DFT results

| formula | case | functional | remark | result |
|---|---|---|---|---|
| F-43m GaAs(110) on F-43m BeTe(110) | - | HSE06 | - | VBM of GaAs relative to BeTe 0.19 eV |
| Al2O3 covered by Ga3Ta | - | r2SCAN | a learned potential made the glass; this method failed a lab check: effective work function on HfO₂ | effective work function 3.940 eV |
| Si (100) contacted by Zr2Ag | - | r2SCAN with HSE06 band edges | this method failed its lab check | barrier height ΦBn 0.26 eV; barrier height ΦBp 0.86 eV |
| Pt substituting for Mo at the MoSi2(001)/Si(110) interface | 1.59×10¹⁴/cm² | r2SCAN | a lone dopant may differ; an idealized interface; this method failed its lab check | electron injection barrier at the contact 0.56 eV; p-type Schottky barrier height 0.22 eV |